diffusion of the interstitial H along the Σ5 (210)[001] symmetric tilt grain boundary in CsCl-type NiAl was studied in DFT (r2SCAN) (remark: not checked against measurements), where its E_seg relative to the same defect in bulk NiAl (negative = bound) equals -0.69 eV.
diffusion of the Al vacancy along the coincidence interface of NiAl(110) with bcc Ta(110) (commensurate 2:3 supercell, rotated 0°, with Ta strained 0.1%/0.1%) was studied in DFT (r2SCAN) (remark: this method missed its lab check; an idealized interface), where its E_seg relative to the same defect in bulk NiAl (negative = bound) equals -0.28 eV.